DFT results

At the r2SCAN+rVV10//rev-vdW-DF2 level, the dissociation of adsorbed TiI₄ into adsorbed TiI₃ and I on the H-covered, Al-terminated Al₃Ti(110) surface (17.1 H nm⁻²) (cell cross-section 1.4 nm^2) (remark: the same calculation in rev-vdW-DF2 missed its lab check on clean surfaces' barriers; the surface itself rearranges; the layer rearranges into a higher form than its reference, and a lower one may exist; an adsorbed state may be short-lived; it may split as it lands; the search may have missed a lower arrangement of the layer) shows an E_a from the adsorbed reactant of 0.00 eV. According to r2SCAN+rVV10//rev-vdW-DF2, Ru(CO)₄(ads) → Ru(CO)₃(ads) + CO(ads) on mixed-terminated (Al/Ru) RuAl(110) (remark: the same calculation in rev-vdW-DF2 missed its lab check; a bond is so stretched that an adsorbate may be little more than its pieces; a ligand is bound by another atom than usual; the energy of spin polarization is rev-vdW-DF2's; the barrier may be far too high, as the path may not begin at the reactant's lowest pose; it probably has a faster way to split; the saddle is mainly another motion than the bond's breaking; the slab's lower magnetic state isn't used; further bonds break past the saddle) has an E_a from the adsorbed reactant of 0.86 eV. According to RPBE//rev-vdW-DF2, RhO(acac)(ads) → RhO(ads) + acac(ads) on Rh(100) (acac: acetylacetonate) has an E_a from the adsorbed reactant of 0.82 eV. At the rev-vdW-DF2 level, the decomposition of surface-bound MoOCl₃ to surface-bound MoOCl₂ and Cl on Mo(110) already carrying 8.0 Cl adatoms per nm² (cell cross-section 1.12 nm^2) (remark: this method missed its lab check on clean surfaces' barriers; the layer rearranges into a higher form than its reference, and a lower one may exist; the barrier may be too high, as the path starts above the reactants' lowest state) shows an E_a from the adsorbed reactant of 0.93 eV.